DFT results

According to HSE12s, GdScCu4 (P2_1/m, no. 11) (remark: doubtful: it includes the strain energy of another functional's geometry) has an energy relative to the Pmna order of -0.764 meV/atom.